Computed values

Sn:Hf₀.₅Zr₀.₅O₂ in the antipolar Pbca phase, 6.25 cation% Sn, lattice-matched to the polar phase's (111) plane under +2% biaxial strain, own minimum-energy orientation, cation disorder from a single Hf₁₅Zr₁₅Sn₂O₆₄ SQS
functional: r2SCAN+rVV10
average effective coordination number of Sn: 6.8
average bond length l_av of Sn: 2.146 Å
average effective coordination number of Hf: 6.8
average bond length l_av of Hf: 2.151 Å
average effective coordination number of Zr: 6.8
average bond length l_av of Zr: 2.164 Å